Computed values

formula  system  method  Zn-N distance (bond that the reaction forms) [Å]  Zn-N Mayer bond order (bond that the reaction forms)
intermediate of the gas-phase ligand exchange Co(Me-amd)2 + Zn(C2H5)2 → Co(Me-amd)(C2H5) + Zn(Me-amd)(C2H5)  quartet, with both the old and the new bonds; Me-amd: N,N'-dimethylacetamidinate  ωB97X-D3(BJ)  2.04  0.55